| compound | symmetry | case | functional | formation energy [eV] |
|---|---|---|---|---|
| SrNiGe2 | R-3m | neutral Sr vacancy, 32-atom cell, from the pure elements | PET-OMat-S (machine-learned potential) | 2.4 |